First-principles data

With r2SCAN+rVV10, we obtain for (CH3)3SiCl adsorbed on the clean MgO(100) surface (molecular adsorption, coverage 0.71 nm⁻²) (remark: at best metastable, as a reacted form is lower in r2SCAN+rVV10) a q_ads (Bader, net) of -0.05 e and an adsorption-induced change in vacuum level, ΔE_vac of -0.40 eV.

With rev-vdW-DF2, we obtain for CH3CHCH2N(CH3)CH3/θ-CuAl2(001) (Al-terminated) a total net Bader charge summed over the adsorbate atoms of -0.83 e, a ΔΦ upon adsorption (1 adsorbate per 1.46 nm²) of -0.64 eV and a highest unscaled harmonic adsorbate frequency ω_max of 3034 cm-1.